Calculated properties

Formula  Space group  Theory  Computed electronic band gap [eV]
InSnAu2Sb  P3m1  SG4  0.00